Simulation summary

rhombohedral Mn3HgS2Te2 [R3m, rhombohedral] was studied in r2SCAN (remark: not the ground state), where its calculated energy band gap equals 0.17 eV.

Within HSE06, cubic InSnBi intermetallic [F-43m, cubic] (lattice parameters set to AgSnBi values) is found to have a DOS within ~0.2 eV of EF of 0.486 states/eV per atom and a mean magnitude of the group velocity on the Fermi surface of 13.51 10⁵ m/s.

anhydrous copper nitroprusside (CuFeC5N6O) ((001) plane strained biaxially by -1.2%) was studied in HSE06, where its volume per atom equals 19.5 Å^3/atom.

orthorhombic TaScN2O [Ima2, orthorhombic] was studied in PBEsol (remark: doubtful), where its static εr equals 181.7.

Within PET-OMat-S (machine-learned potential), Fe2Pt3Co [C2/m] (remark: without LO-TO splitting) is found to have a highest-frequency Γ mode without LO–TO splitting of 230 cm^-1.

Within r2SCAN, BSi2As [I-42d] (remark: without LO-TO splitting) is found to have a highest-frequency Γ mode without LO–TO splitting of 754 cm^-1.

orthorhombic La2Ag2Al intermetallic [Immm, orthorhombic] was studied in PBEsol, where its formation energy equals -0.31 eV/atom.

Within PET-OMAD-S+D3(BJ) (machine-learned potential), rhombohedral Sc3In3ZrSe8 (scandium indium zirconium selenide) [R-3m, rhombohedral] is found to have a B0 of 40 GPa.

Within r2SCAN, Cu2ZrBi2 [P-3m1] is found to have a density of 8.784 g/cm^3, a mean NN distance of 2.724 Å, a cell length a of 4.376 Å, a unit cell dimension c of 7.252 Å and an average distance from the Bi site to its 7 nearest neighbors of 2.996 Å.

tetragonal In3NAs2 [I-4m2, tetragonal] was studied in HSE06, where its calculated energy band gap equals 0.00 eV.

Within HSEsol, monoclinic HfTeSe [C2/m, monoclinic] (at p = 4 GPa) is found to have a calculated energy band gap of 0.00 eV.

cubic Sr2AuP (strontium gold phosphide) [Fm-3m, cubic] was studied in r2SCAN, where its cell length a equals 7.518 Å, its density equals 6.303 g/cm^3, its mean NN distance equals 3.255 Å and its minimum distance from Au to any other atom equals 3.255 Å.

Nb2Mo4RuPt [Pmmm] was studied in LDA, where its calculated energy band gap equals 0.00 eV.

tetragonal Cd5S3Se2 [I-4m2, tetragonal] (+2% [001] uniaxial strain) was studied in PBEsol, where its volume per atom equals 26.1 Å^3/atom.

RbVOCl4 [C2] was studied in PBEsol (remark: doubtful), where its average high-frequency dielectric constant equals 3.563 and its zero-frequency electronic refractive index (directional average) equals 1.887.

orthorhombic Mn2ZnGaGe2 (manganese zinc gallium germanide) [Cmcm, orthorhombic] was studied in HSE12s, where its magnetization M equals 1.36 μ_B/atom.

Within r2SCAN, rhombohedral In2CdSiO6 [R3, rhombohedral] ((0001) plane strained biaxially by +0.75%) is found to have a calculated energy band gap of 1.95 eV.

orthorhombic Zr3PdAu5Al3 intermetallic [Imm2, orthorhombic] was studied in PBEsol, where its formation energy equals -0.64 eV/atom.

Within PBE0, Pb3Zn2Te5 [I-4m2] is found to have a calculated energy band gap of 1.31 eV.

monoclinic gadolinium pyrosilicate [C2/m, monoclinic] ((100) plane strained biaxially by +0.75%) was studied in HSE06, where its lowest optical phonon frequency at Γ (imaginary shown as negative) equals 79.15 cm^-1.

Within PBEsol+U, rhombohedral Li4HgN2 (lithium mercury nitride) [R-3m, rhombohedral] is found to have a calculated energy band gap of 0.37 eV.

Within HSE06+D3(BJ), monoclinic MgHg2Cl6 (magnesium mercury chloride) [C2/m, monoclinic] is found to have a calculated energy band gap of 3.61 eV.

Within LDA, cubic ZnCuSi (zinc copper silicide) [F-43m, cubic] (lattice parameters set to AuCuSi values) is found to have a DOS within ~0.2 eV of EF of 0.306 states/eV per atom and a mean magnitude of the group velocity on the Fermi surface of 10.53 10⁵ m/s.

Within r2SCAN, SrMgYWO6 [Cm] is found to have a lowest optical phonon frequency at Γ (imaginary shown as negative) of 111.3 cm^-1.